Q: What does transition-state theory on HSE06-D3(BJ)//r²SCAN+rVV10 give for the reaction MoCp2H2 → MoH(C5H5)2* + H* (MoCp2H2 = bis(cyclopentadienyl)dihydridomolybdenum) on hydroxylated (1̄11) surface of monoclinic ZrO₂, with 4.5 bridging OH groups per nm² (1.33 nm² cell, gas at 10 Pa) (remark: r2SCAN+rVV10 missed its lab check on sticking probabilities; includes a rearrangement of the surface; the product can fall back, so it assumes a further step that takes 1 s; with estimated vibrations)?
A: The lg(r_net / s⁻¹) per site, competing pathways excluded, T = 150 °C is -16.2, the lg(r_net / s⁻¹) per site, competing pathways excluded, T = 250 °C is -13.0, the lg(r_net / s⁻¹) per site, competing pathways excluded, T = 350 °C is -11.6 and the lg(r_net / s⁻¹) per site, competing pathways excluded, T = 450 °C is -11.8.

Task: estimate the transition-state theory on rev-vdW-DF2//r²SCAN+rVV10 result for the reaction O-H* + MoF6 → O-MoF5* + HF at a full inhibitor layer of bis(dimethylamino)dimethylsilane (bound by SiMe2(NMe2)2 + H* → SiC4H12N* + C2H7N; 2.1 per nm²) on amorphous SiO₂ with 4.1×10¹⁴ OH/cm² (1.45 nm² cell, gas at 10 Pa) (remark: not checked against measurements; one patch of a glass that a learned potential made; the slab has a lower form; with estimated vibrations).
Answer: lg(r_net / s⁻¹) per site, competing pathways excluded, T = 250 °C -8.8, lg(r_net / s⁻¹) per site, competing pathways excluded, T = 400 °C -7.0 and lg(r_net / s⁻¹) per site, competing pathways excluded, T = 550 °C -5.8